{"formula": "ordered CuGa0.5Al0.5O2", "sg": "P-3m1", "xc": "DFT (PBEsol)", "shear modulus (Hill average) [GPa]": 70.60, "Young's modulus (Hill average) [GPa]": 186.6, "elastic constant C11 [GPa]": 267.9, "elastic constant C12 [GPa]": 82.59, "elastic constant C13 [GPa]": 102.6}
{"formula": "Ge3C", "sg": "P-4m2", "xc": "DFT-LDA", "shear modulus (Hill average) [GPa]": 68.01, "Young's modulus (Hill average) [GPa]": 166.8, "elastic constant C11 [GPa]": 184.2, "elastic constant C12 [GPa]": 51.96, "elastic constant C13 [GPa]": 63.26, "elastic constant C33 [GPa]": 188.3}
{"formula": "Ge2SeSO6", "sg": "Pm", "xc": "SevenNet-l3i5 (machine-learned potential)", "remark": "doubtful: it relaxed to a cell whose proportions differ from the given one's by over 8%", "shear modulus (Hill average) [GPa]": 4.16, "Young's modulus (Hill average) [GPa]": 10.86, "Poisson's ratio (Hill average)": 0.305, "longitudinal speed of sound in a polycrystal [km/s]": 2.233, "transverse speed of sound in a polycrystal [km/s]": 1.182, "elastic Debye temperature [K]": 145.8}
{"formula": "HfZr4V2N7", "sg": "Cm", "xc": "PET-MAD-S 1.6 (machine-learned potential)", "shear modulus (Hill average) [GPa]": 124.0, "Young's modulus (Hill average) [GPa]": 314.1, "Poisson's ratio (Hill average)": 0.267, "longitudinal speed of sound in a polycrystal [km/s]": 7.026, "transverse speed of sound in a polycrystal [km/s]": 3.963, "elastic Debye temperature [K]": 587.1}
{"formula": "ordered Ta0.5Nb0.5C", "sg": "P-6m2", "xc": "PET-MAD-S 1.6 (machine-learned potential)", "shear modulus (Hill average) [GPa]": 86.70, "Young's modulus (Hill average) [GPa]": 230.9, "elastic constant C11 [GPa]": 406.9, "elastic constant C12 [GPa]": 116.9, "elastic constant C13 [GPa]": 115.0, "elastic constant C33 [GPa]": 571.4}
{"formula": "HfWO4", "sg": "Pmmm", "xc": "PET-OMAD-S (machine-learned potential)", "shear modulus (Hill average) [GPa]": 69.61, "Young's modulus (Hill average) [GPa]": 190.7, "Poisson's ratio (Hill average)": 0.370, "longitudinal speed of sound in a polycrystal [km/s]": 5.803, "transverse speed of sound in a polycrystal [km/s]": 2.637, "elastic Debye temperature [K]": 388.9}
{"formula": "ScIn2GaO6", "sg": "R3", "xc": "SevenNet-l3i5 (machine-learned potential)", "shear modulus (Hill average) [GPa]": 65.48, "Young's modulus (Hill average) [GPa]": 173.5, "elastic constant C11 [GPa]": 278.8, "elastic constant C12 [GPa]": 142.7, "elastic constant C13 [GPa]": 108.3, "elastic constant C33 [GPa]": 226.0}
{"formula": "Mg6AuCu", "sg": "P4/mmm", "xc": "EAM (force field)", "shear modulus (Hill average) [GPa]": 21.05, "Young's modulus (Hill average) [GPa]": 55.98, "elastic constant C11 [GPa]": 68.20, "elastic constant C12 [GPa]": 48.39, "elastic constant C13 [GPa]": 47.90, "elastic constant C33 [GPa]": 67.68}